1. NiAs-type CuSn, neutral Cu monovacancy (VCu), simulation box of 32 atoms: r²SCAN avg. 1NN radial relaxation around the defect (+ outward, − inward) -0.061 angstrom, largest host-atom relaxation distance 0.075 angstrom
2. Zn2BeSSe2(11-20) surface in P3m1, film thickness 5.7 Å: HSE06 E_vac − E_CBM 3.47 eV
3. α-CrSr2O4(001) surface, film thickness 6.4 Å: PBE net spin moment 0.29 μB/atom
4. CuAu3 in Pm-3m, Li atom occupying a Cu lattice site (LiCu), on 1 of 8 sublattice sites: r²SCAN substitution energy E_sub -1.41 eV
5. CrVP2Se8 in C2, sheet, layer count 1: HSE06 (remark: doubtful: this k-mesh is coarse for a metal) E_vac − E_CBM 4.69 eV
6. TiSnBa2O6 in Fm-3m, neutral Ba monovacancy (VBa), simulation box of 30 atoms: PBE (remark: doubtful: the moment doesn't fit the electron count, so bands are partly filled on this k-mesh) net magnetic moment of the simulation cell (spin only) 1.048 μB, largest local magnetic moment (spin contribution) 0.062 μB
7. CuAu-ordered Ga2PAs: r²SCAN unit-cell edge length a 3.930 angstrom, c-axis lattice parameter 5.557 angstrom
8. Al2YLaO6 in R32, neutral Y monovacancy (VY), pure-element reservoirs, 40-atom supercell: PBE energy of formation 11.63 eV
9. Al3P2As(100) surface in Imm2, film thickness 5.9 Å: PBEsol E_vac − E_CBM 5.22 eV
10. HfMnO3 in R3c: HSE03 calculated largest gap near E_F 4.280 eV, calculated electronic gap between occupied and empty levels 4.280 eV, largest local magnetic moment (spin contribution) 4.052 μB
11. In5As4Sb in I-4m2: PBE calculated electronic gap between occupied and empty levels 0.000 eV
12. Ta3MnNa2O8 in R3m: r²SCAN largest local magnetic moment (spin contribution) 4.302 μB